With r²SCAN on HSE06 geometries, we obtain for the Cl_O defect in monoclinic ZrO2 (charge +2, spin 1/2, on the O site with 3 Zr at a mean 2.09 Å, about C1 symmetry, nucleus: Zr with 6 O at 2.02 to 2.33 Å and 1 Cl at 2.45 Å, 2.33 Å from the atom with the most spin) (remark: this charge is never the stable one; the isotropic part is numerically unsure by about 3 MHz; the isotropic part lacks core polarization; in a test radical the isotropic part was over 25% off the all-electron value) an isotropic hyperfine parameter a for zirconium-91 of 5.53 MHz.
Calculations on the C_O defect in HfZrO4 (Pc) (polar orthorhombic phase, Hf and Zr in alternate (001) planes, charge +1, spin 1/2, on the O site with 2 Hf and 2 Zr at a mean 2.19 Å, about C1 symmetry, nucleus: Zr with 7 O at 2.04 to 2.27 Å, 4.52 Å from the atom with the most spin) with PBEsol on HSE06 geometries (remark: this charge is never the stable one; the isotropic part is numerically unsure by about 3 MHz; the isotropic part lacks core polarization) yield an isotropic hyperfine parameter a for zirconium-91 of -8.22 MHz.